Calculated properties

According to r²SCAN+rVV10, Hf$_{0.5}$Zr$_{0.5}$O$_2$ (polar orthorhombic, No. 29) doped with La and Ta on 6.25% and 6.25% of the cation sites respectively ((001)-oriented film at 0% epitaxial strain, biaxial, one Hf$_{14}$Zr$_{14}$La$_2$Ta$_2$O$_{64}$ special quasirandom structure, uniform switching in which polar layers become spacers and vice versa) has a cell volume per cation at the saddle point of 34.14 Å3 and a computed VBM–CBM gap (at the transition state) of 4.34 eV.
According to binary-encounter-Bethe (BEB) theory on G0W0 levels//ωB97X-D3(BJ), gaseous GaMe2Et (name: ethyldimethylgallium) (remark: not checked against measurements) has a σ$_{ion}$ (total, electron impact, 10 eV) of 0.119 Å², a σ$_{ion}$ (total, electron impact, 12 eV) of 0.667 Å², a σ$_{ion}$ (total, electron impact, 15 eV) of 2.28 Å², a σ$_{ion}$ (total, electron impact, 20 eV) of 6.09 Å², a σ$_{ion}$ (total, electron impact, 30 eV) of 11.3 Å² and a σ$_{ion}$ (total, electron impact, 50 eV) of 15.3 Å².
At the r²SCAN+rVV10 level, the reaction SiH4(g) → SiH3* + H* (dissociative adsorption; SiH3 goes to the Ge atom and H to the B atom) at the two atoms of one dimer (bare Ge and bare B) on clean Ge(001)-(2×1) (surface supercell of 2.56 nm²) (remark: this method missed its lab check on barriers; a higher saddle may lie on the way; the saddle covers only a later part of the step) shows a barrier height with respect to the start of the path of 0.03 eV and an E$_{TS}$ relative to separated reactants of -0.53 eV.
According to HSE06 on r²SCAN geometries, interstitial Si at the full screw dislocation core in elemental silicon (Si) (Fd-3m) (Burgers vector 1/2⟨110⟩, line along ⟨110⟩, core structure: glide set, reconstructed with a double period, one defect per 15.4 Å of line) (remark: the same calculation in r2SCAN missed its lab check; may include the metastable core's own relaxation; the clean core has a lower form) has a dislocation binding energy for a Fermi level 0.22 eV above the valence band maximum, positive if attractive of 1.77 eV and a dislocation binding energy for a Fermi level 0.95 eV above the valence band maximum, positive if attractive of 2.93 eV.
At the HSE06 ΔSCF on r²SCAN+rVV10 geometries level, an O atom (in a molecule with no bond to the surface; bonded to C and Hf; one of 4 alike) of intact adsorbed Hf(OMe)4 on α-cristobalite SiO$_2$ (101) with a trimethylsiloxy grafting density of 2.4 nm⁻² and a surface OH density of 2.4 nm⁻² (coverage = 0.61/nm2) (remark: its lab check passed, but had no case like this; one of several forms of this termination) shows an O 1s core ionization energy (relative to the vacuum level of the surface with no adsorbate, calibrated using one experimental peak) of 536.43 eV and an O 1s binding energy shift relative to the substrate peak of -0.80 eV.
According to rev-vdW-DF2, CH on Se's site in free-standing monolayer GaSe (remark: a lower bound, as the guest's own compounds aren't counted; not checked against measurements) has a neutral formation energy, Ga-rich, with C from graphite and H from H$_2$ gas of 1.72 eV and a neutral formation energy, Se-rich, with C from graphite and H from H$_2$ gas of 2.78 eV.
At the r2SCAN meta-GGA level, an O atom (bonded to 1 In and 2 Ga; 2.44 Å from the defect) at an O vacancy (charge +2; the missing O was bonded to 1 In, 1 Ga and 1 Zn; nearest metals Zn at 1.8 Å, In at 2.3 Å, Ga at 2.5 Å, Ga at 3.5 Å and In at 4.0 Å) in low-density a-InGaZnO$_4$ model with ρ = 5.24 g·cm⁻³ (remark: not checked against measurements; a learned potential made the glass; includes a lasting rearrangement of the glass; without the cell's charged background, about 0.2 eV higher per unit of positive charge; with the core hole its sign may differ) shows an O 1s XPS binding energy shift (initial-state approximation) referenced to the mean of all O sites in the defect-free film of 0.94 eV and a change in the atom's initial-state O 1s binding energy on introducing the defect of 0.89 eV.
At the RPBE//rev-vdW-DF2 level, Si$_3$H$_8$ on N(CH$_3$)$_2$-covered, Si-terminated Mo$_3$Si(110) (N(CH$_3$)$_2$ coverage 3.7 nm⁻²) (A = 1.35 nm²) (remark: the same calculation in rev-vdW-DF2 missed its lab check on clean surfaces; the layer rearranges into a higher form than its reference, and a lower one may exist; an adsorbate has partly split; the search may have missed a lower arrangement of the layer) shows a surface binding energy of the adsorbate, E$_b$ (negative if bound) of -0.16 eV.